Calculated properties

CSi$_{3}$ (space group #156) by GGA-PBEsol -> mean atomic volume 14.5 A^3/atom